DFT results

1. tetragonal TiCuAl₄(100) surface (P4/nmm), 8.1 Å thick film: PBE E_surf 0.6 J/m²